Computed values

PW91 predicts that N2 W1 (No. 194) ([0001] axis strained by +2.4%, remaining dimensions unchanged) has a calculated E_gap of 1.0 eV.